| Compound | System | Theory | Remark | Result |
|---|---|---|---|---|
| elementary step MoF$_{5}$* + Zn* → MoF$_{4}$* + ZnF* on Mo(110) | - | RPBE//rev-vdW-DF2 | this method puts whole depositions too far uphill | surface reaction energy ΔE, each adsorbate in its own cell -0.19 eV |
| elementary step CHCCHCHCHCHO* + O* → CHCCHCCHCHO* + OH* on Ru(0001) | - | rev-vdW-DF2 | not checked against measurements | surface reaction energy ΔE, each adsorbate in its own cell 0.39 eV |
| PF(a) → F(a) + P(a) dissociation step on the Rh(211) facet | - | RPBE//rev-vdW-DF2 | not checked against measurements | surface reaction energy ΔE, each adsorbate in its own cell 0.01 eV |
| amorphous HfO2 with 6.7 OH per nm² | reaction [CHO2]* + HfCp(NMe2)3 → NMe2* + [CHO2]Hf(C5H5)(NMe2)2* (HfCp(NMe2)3 = (cyclopentadienyl)tris(dimethylamido)hafnium) at a full inhibitor layer of HCOOH (bound by HCOOH + OH* → CHO2* + H2O; 6.7 per nm²), less one molecule per cell,, 1.19 nm² cell | HSE06-D3(BJ)//r²SCAN+rVV10 | not checked against measurements; one patch of a glass that a learned potential made | reaction energy to the adsorbed products, relative to the separated reactants -1.29 eV |